When Fe$_4$SbAs in Imma is calculated with hybrid DFT (HSE06), the energy of formation is -0.02 eV/atom.
When Mn$_3$Mg$_2$STe$_4$ in R3m is calculated with SevenNet-l3i5 (machine-learned potential) (remark: not the ground state), the energy of formation is -0.48 eV/atom.
When Pb$_6$SSe$_3$Te$_2$ in C2/m is calculated with r2SCAN+rVV10 (remark: doubtful: it includes the strain energy of another functional's geometry), the energy of formation is -0.60 eV/atom.
When BaAl$_2$Te$_4$ in I422 is calculated with TPSS (remark: doubtful: it includes the strain energy of another functional's geometry), the energy of formation is -0.94 eV/atom.
We ran BEEF-vdW on Cd3In2O6 in R3m and found that its energy of formation is -1.28 eV/atom.
When MgCd5Te6 in Pm is calculated with PBEsol+D3(BJ), the energy of formation is -0.31 eV/atom.
When Hf$_5$Pd in P4/mmm is calculated with DFT (r2SCAN), the energy of formation is -0.21 eV/atom.
We ran SevenNet-0 (machine-learned potential) on Pb6HgSe7 in I4/mmm and found that its energy of formation is -0.49 eV/atom.
We ran SOGGA on SrGe$_2$I$_6$ in C2/m (remark: doubtful: it includes the strain energy of another functional's geometry) and found that its energy of formation is -0.96 eV/atom.
When Zn$_2$CdGe$_3$As$_6$ in C2 is calculated with SevenNet-0 (machine-learned potential), the energy of formation is -0.14 eV/atom.
We ran DFT (r2SCAN) on Pb$_5$Si$_3$ in P$\bar{4}$3m and found that its energy of formation is 0.39 eV/atom.
We ran DFT-LDA on CdSn4S2Se3 in R3m (remark: doubtful: it includes the strain energy of another functional's geometry) and found that its energy of formation is -0.26 eV/atom.
We ran revTPSS on Zr$_2$NiAu in P4mm (remark: doubtful: it includes the strain energy of another functional's geometry) and found that its energy of formation is -0.38 eV/atom.
We ran DFT (r2SCAN) on CsPdCl$_3$ in C2/m and found that its energy of formation is -1.33 eV/atom.
When Zr3NiCu2Al3 in P-62m is calculated with MS2, the energy of formation is -0.55 eV/atom.
When nickel gallate in P$\bar{3}$m1 is calculated with rVV10, the energy of formation is -1.58 eV/atom.
We ran MACE-MPA-0 (machine-learned potential) on Zr$_2$CoNi in P2$_1$/m and found that its energy of formation is -0.40 eV/atom.
When Hf$_3$PtSe$_8$ in P$\bar{3}$m1 is calculated with BEEF-vdW, the energy of formation is -1.08 eV/atom.
When Ca8AgPd3 in P422 is calculated with SG4, the energy of formation is -0.37 eV/atom.
When Ti2B in R3m is calculated with SCAN (remark: doubtful: it includes the strain energy of another functional's geometry), the energy of formation is -0.51 eV/atom.
When langasite-type Ca$_3$Al$_3$Si$_2$TaO$_{14}$ is calculated with DFT (PBEsol), the energy of formation is -3.10 eV/atom.
When Si$_2$Sb$_2$Te$_5$Se in P1 is calculated with optB86b-vdW, the energy of formation is -0.14 eV/atom.
When CsRbLiRhBr$_6$ in P3m1 is calculated with DFT (PBEsol), the energy of formation is -1.37 eV/atom.
When AuInSTe in Cc is calculated with hybrid DFT (HSE06), the energy of formation is -0.39 eV/atom.